Calculated properties

Mg3Zn3S4Se2 (space group P3m1), +2% uniaxial strain along [1-100]
functional: HSE06
theoretical minimum vertical band gap: 2.989 eV
reciprocal of the direction-averaged inverse hole effective mass: 0.505 m₀
strain-induced change in total energy: 1.818 meV per atom
longitudinal stress in uniaxial tension (+) or compression (−): 1.378 GPa

MgAg₂SiTe₄ (space group No. 121), -1.5% strain along the [110] axis, no transverse cell relaxation
functional: N12
theoretical minimum vertical band gap: 0.693 eV

MgNb₂O₅ (space group No. 63)
functional: SG4
remark: doubtful: the gap is so narrow that the bands may be crossed or inverted
theoretical minimum vertical band gap: 0.193 eV

C₂HgN₂Te₂ (space group No. 12)
functional: DD-PBE0
theoretical minimum vertical band gap: 2.898 eV